Computed values

According to DFT-HSE06, Ga_Si-Al_Si in Si (charge -1, spin 1/2, about C3v symmetry, nucleus: Ga with 3 Si at 2.37 Å and 1 Al at 2.60 Å, part of the defect and with the most spin) has a net spin on the atom (in its Voronoi cell) of 0.279 electrons, a net s spin on the atom (in its PAW sphere) of 0.006 electrons, a net p spin on the atom (in its PAW sphere) of 0.223 electrons and a net d spin on the atom (in its PAW sphere) of 0.013 electrons.
According to DFT-HSE06, Mg on Zn's site next to a vacancy of Zn in wurtzite ZnO in P63mc (charge -1, spin 1/2, about Cs symmetry, nucleus: Zn with 4 O at 1.96 to 1.99 Å, 4.81 Å from the atom with the most spin, mean of 2 alike) has a net spin on the atom (in its Voronoi cell) of 0.001 electrons, a net p spin on the atom (in its PAW sphere) of 0.001 electrons and a net d spin on the atom (in its PAW sphere) of 0.001 electrons.
At the DD-PBE0 on HSE06 geometries level, v_O in o-HfO₂ in Pca2₁, #29 (charge -1, spin 1/2, on the O site with 4 Hf at a mean 2.18 Å, about C1 symmetry, nucleus: Hf with 6 O at 2.08 to 2.40 Å, with the most spin) (remark: the electron may be partly the host's own) shows a net spin on the atom (in its Voronoi cell) of 0.226 electrons.
According to DFT-HSE06, v_N-Si_N in β-Si₃N₄ (charge -1, spin 1/2, on the N site with 3 Si at a mean 1.74 Å and the N site with 3 Si at a mean 1.74 Å, about C1 symmetry, nucleus: Si with 2 N at 1.77 Å and 2 Si at 2.17 to 2.48 Å, 3.1 Å from the atom with the most spin) (remark: this charge is never the stable one) has a net spin on the atom (in its Voronoi cell) of 0.072 electrons, a net s spin on the atom (in its PAW sphere) of 0.017 electrons, a net p spin on the atom (in its PAW sphere) of 0.011 electrons and a net d spin on the atom (in its PAW sphere) of 0.007 electrons.